| compound | symmetry | method | result | observed |
|---|---|---|---|---|
| Th₄Ge₃S | I4/mmm, No. 139 | r2SCAN+rVV10 | calculated density 9.07 g/cm³; decomposition energy ΔE_d (compound minus competing phases) -4 meV atom⁻¹; cohesive energy per atom 6.28 eV per atom; DOS at the Fermi level 0.42 per eV per atom | - |
| Mg₆Rh₅Au | Cmmm, No. 65 | r2SCAN | calculated density 7.88 g/cm³; decomposition energy ΔE_d (compound minus competing phases) 0 meV atom⁻¹; cohesive energy per atom 3.93 eV per atom; DOS at the Fermi level 0.40 per eV per atom | - |
| yttrium scandate | Ibca, No. 73 | r2SCAN | calculated density 4.51 g/cm³; decomposition energy ΔE_d (compound minus competing phases) 38 meV atom⁻¹; cohesive energy per atom 7.16 eV per atom | YScO3 (perovskite, Pnma): density 4.931 g/cm³ (from unit-cell volume) |
| Ti₄CrTe₂ | I4/mcm, No. 140 | r2SCAN | calculated density 6.24 g/cm³; decomposition energy ΔE_d (compound minus competing phases) 37 meV atom⁻¹; cohesive energy per atom 4.29 eV per atom; DOS at the Fermi level 0.45 per eV per atom | - |
| Zr₄BN | I4̄m2, No. 119 | r2SCAN | calculated density 6.15 g/cm³; decomposition energy ΔE_d (compound minus competing phases) 114 meV atom⁻¹; cohesive energy per atom 6.47 eV per atom; DOS at the Fermi level 0.75 per eV per atom | - |
| Hf₅BN₄ | I4/m, No. 87 | r2SCAN | calculated density 13.23 g/cm³; decomposition energy ΔE_d (compound minus competing phases) -1 meV atom⁻¹; cohesive energy per atom 7.43 eV per atom; DOS at the Fermi level 0.23 per eV per atom | - |
| ZrGeO3 | R-3 | r2SCAN+U+rVV10 | calculated density 4.52 g/cm³; decomposition energy ΔE_d (compound minus competing phases) 288 meV atom⁻¹ | - |
| monocalcium aluminate | Fd3̄m, No. 227 | r2SCAN | calculated density 3.50 g/cm³; decomposition energy ΔE_d (compound minus competing phases) 147 meV atom⁻¹; cohesive energy per atom 6.13 eV per atom | CaAl2O4 (phase not stated): density 2.981 g/cm³ (298 K, monoclinic) |
| NdCuTe₂ | P2₁/c, No. 14 | r2SCAN | calculated density 7.02 g/cm³; decomposition energy ΔE_d (compound minus competing phases) 28 meV atom⁻¹ | - |
| Ir₃Se₈ | R3̄, No. 148 | optB86b-vdW | calculated density 9.25 g/cm³; decomposition energy ΔE_d (compound minus competing phases) -35 meV atom⁻¹; DOS at the Fermi level 0.34 per eV per atom | - |
| KNdMnWO₆ | P2₁, No. 4 | r2SCAN+U | calculated density 6.66 g/cm³; decomposition energy ΔE_d (compound minus competing phases) -20 meV atom⁻¹ | - |
| germanium difluoride | P2₁2₁2₁, No. 19 | r2SCAN | calculated density 3.75 g/cm³; decomposition energy ΔE_d (compound minus competing phases) 12 meV atom⁻¹; cohesive energy per atom 4.05 eV per atom | density 3.64 g/cm³ (orthorhombic, 298 K), cohesive energy 4.19 eV per atom (heats of formation) |